{"formula": "CsRbAg2Br6", "sg": "I-4m2, tetragonal", "xc": "hybrid DFT (HSE06)", "theoretical electronic band gap [eV]": 0.00}